Computed values

| Crystal | Symmetry | Case | Theory | γ<sub>surf</sub> [J m-2] |
|---|---|---|---|---|
| BaMgAg(001) | Pnma | 13.5 Å film | DFT (r2SCAN) | 0.6 |
| Ba<sub>2</sub>Pt<sub>6</sub>GeAs(10-10) | R-3m | 7.7 Å film | MACE-MPA-0 (machine-learned potential) | 0.9 |